Q: What does r²SCAN give for an additional Na atom in porous low-k organosilicate (SiCOH) containing two CH3 groups for every three Si (charge 0, mean over cells' lowest sites) (remark: the glass is a bond-switching model)?
A: The Bader charge of Na is 0.25 e and the net magnetic moment (spin) is 1 μB.

Task: estimate the r²SCAN result for an added Na atom in a-ZnSnO₃ (charge +1, mean over cells' lowest sites) (remark: a learned potential made the glass).
Answer: Bader charge of Na 0.87 e and net magnetic moment (spin) 0 μB

Task: estimate the r²SCAN+rVV10 result for an Na adatom on monolayer 1H-MoS₂ (free-standing, one S vacancy in the upper face) under 4% biaxial tension (where it lands from above).
Answer: Bader charge of Na 0.89 e, Hirshfeld spin moment of Na 0.01 μB, net magnetic moment (spin) 1 μB and nearest-neighbor Na–Mo distance 3.29 angstrom

Q: What does r²SCAN+rVV10 give for single Na atom on free-standing monolayer 1H-MoSe₂ with one Se of the top layer substituted by O (where it lands from below)?
A: The Bader charge of Na is 0.90 e and the nearest-neighbor Na–Se distance is 2.85 angstrom.

Q: What does r²SCAN give for interstitial sodium atom at an I₁-type stacking fault on (0001) in OZn (P6₃mc, no. 186) (charge +1)?
A: The QTAIM charge of Na at the energetically most favorable site in the fault is 0.83 e, the dNN(Na), lowest-energy fault site is 2.094 angstrom, the net atomic charge of Na from Bader analysis, far from the fault is 0.82 e and the distance between Na and its closest neighboring atom, far from the fault is 2.151 angstrom.

Task: estimate the r²SCAN result for an added Na atom in a-Na₂Si₂O₅ (charge +1, mean over cells' lowest sites) (remark: a learned potential made the glass).
Answer: Bader charge of Na 0.91 e and net magnetic moment (spin) 0 μB

Q: What does r²SCAN give for interstitial Na at the (4,2) single Shockley stacking fault on the (0001) plane of CSi (P6₃mc, no. 186) (6H polytype, Zhdanov numbers counted towards the Si face, charge +1)?
A: The net Bader charge on Na at the most stable site in or next to the fault is 0.75 e, the NN distance dNN of Na (minimum-energy site at or next to the fault) is 2.087 angstrom, the net atomic charge of Na from Bader analysis, far from the fault is 0.75 e and the distance between Na and its closest neighboring atom, far from the fault is 2.087 angstrom.

Task: estimate the r²SCAN+rVV10 result for one Na atom on free-standing pristine monolayer h-BN, at 6% biaxial tension (where it lands).
Answer: Bader charge of Na 0.12 e, Hirshfeld spin moment of Na 0.82 μB, net magnetic moment (spin) 1 μB, nearest-neighbor Na–N distance 3.52 angstrom and nearest-neighbor Na–B distance 3.80 angstrom

Task: estimate the r²SCAN+rVV10 result for isolated Na atom on defective free-standing ML InSe (one V_Se, upper face) (where it lands from above).
Answer: Bader charge of Na 0.89 e, Hirshfeld spin moment of Na 0.01 μB, net magnetic moment (spin) 1 μB and nearest-neighbor Na–Se distance 2.81 angstrom

Task: estimate the r²SCAN result for an added Na atom in a-WO₃ (charge +1, mean over cells) (remark: a learned potential made the glass).
Answer: Bader charge on the sodium (Na) atom before migration 0.94 e, total magnetic moment in the initial state of migration 0 μB, nearest-neighbor distance of Na in the initial state of migration 2.32 angstrom and host strain energy at the start of the migration path 0.23 eV

Task: estimate the r²SCAN result for an added Na atom in a-Ru₅₀Ta₅₀ (relaxed from the largest voids, mean over sites) (remark: a learned potential made the glass).
Answer: QTAIM charge of Na at the equilibrium position 0.71 e, Bader atomic volume of Na in the relaxed resting position 6.7 Å^3, m_Na at the local minimum 0.0 μB and nearest-neighbor distance of Na in the relaxed structure 2.58 angstrom

Q: What does r²SCAN give for an added Na atom in a-Si₃N₄ (charge +1, mean over cells' lowest sites) (remark: a learned potential made the glass; the guest binds to a flaw of the glass in some cells)?
A: The Bader charge of Na is 0.87 e and the net magnetic moment (spin) is 0 μB.

Task: estimate the r²SCAN result for vacancy-mediated Na diffusion in AlNi (Pm3̄m, no. 221) (on Ni's site, paired with a vacancy of Ni).
Answer: Bader charge on Na in the most stable configuration 0.70 e, μ(Na) in the lowest-energy state 0.0 μB, ΔV_rel (ground state) 6.8 Å^3, shortest Na-Al distance in the lowest-energy state 2.60 angstrom and shortest Na-Ni distance in the lowest-energy state 2.87 angstrom

Task: estimate the r²SCAN+rVV10 result for 1T-HfS₂ monolayer, free-standing, with one top-side S point vacancy and one Na atom (where it lands from above).
Answer: Bader charge of Na 0.87 e, nearest-neighbor Na–S distance 2.96 angstrom and nearest-neighbor Na–Hf distance 3.48 angstrom

Task: estimate the r²SCAN result for Na in an interstitial site at the coherent twin boundary with (111) twin plane in GaSb (F4̄3m, no. 216) (a rotation twin, charge +1).
Answer: QTAIM charge of Na at the energetically most favorable site in the fault 0.82 e, dNN(Na), lowest-energy fault site 2.894 angstrom, net atomic charge of Na from Bader analysis, far from the fault 0.80 e and distance between Na and its closest neighboring atom, far from the fault 2.798 angstrom

Task: estimate the r²SCAN result for (0001) intrinsic stacking fault of type I2 with an Na interstitial in AlN (P6₃mc, no. 186) (charge +1).
Answer: QTAIM charge of Na at the energetically most favorable site in the fault 0.75 e, dNN(Na), lowest-energy fault site 2.115 angstrom, net atomic charge of Na from Bader analysis, far from the fault 0.76 e and distance between Na and its closest neighboring atom, far from the fault 2.097 angstrom